DFT results

Q: What does MS-PBEl give for the cesium tantalum selenide Cs3TaSe4 (space group I-42m) (under an applied pressure of 1.5 GPa)?
A: The computed lowest direct band-gap energy E_dir is 2.524 eV.

Q: What does DFT-LDA give for bcc Fe (space group Im-3m) ([111] axis strained uniaxially by -2.4%)?
A: The orbital contribution to the magnetic moment of the most magnetic element is 0.055 Bohr magnetons, the elastic strain energy is 8.766 meV per atom and the σ (uniaxial, tension positive) is -10.91 GPa.

Q: What does DFT (PBEsol) give for Ti4TaCrC4 (space group P3m1)?
A: The net magnetization is 0.01 μB/atom.

Task: estimate the HSE06 hybrid DFT result for the barium tin oxide Ba6SnO8 (space group Fm-3m) ((001) biaxial strain, ε = +1.5%).
Answer: computed lowest direct band-gap energy E_dir 2.823 eV and average in-plane normal stress (+ tensile, − compressive) 2.000 GPa